{"formula": "TiNb2MoN4", "sg": "P-6m2", "case": "(11-20) surface, 5.8 Å film", "xc": "r2SCAN", "calculated band gap [eV]": 0.00}
{"formula": "In2Al2AsSb3", "sg": "No. 6", "xc": "PBEsol", "shear modulus (VRH average) [GPa]": 23.63, "VRH-averaged elastic modulus E [GPa]": 61.16, "highest Gamma-point phonon wavenumber of the calculated cell [1/cm]": 306.8, "Voigt-Reuss-Hill Poisson ratio ν_VRH": 0.294, "empirical-model Hv [GPa]": 3.568, "longitudinal wave speed cL in a polycrystal [km s⁻¹]": 4.030}
{"formula": "TiSiO4 (titanium orthosilicate)", "sg": "No. 3", "xc": "PBEsol", "mean Ti–neighbor distance (4 nearest neighbors) [Å]": 1.804}
{"formula": "ordered Hf0.25Zr0.75N", "sg": "No. 221", "case": "S on the N site (S_N) (next to 6 Zr), 1 out of 32", "xc": "r2SCAN", "unit cell dimension a [Å]": 4.593, "doped-site bond distance d_avg, averaged over the 6 nearest neighbours [Å]": 2.473, "volumetric strain based on volume per atom [%]": 1.563}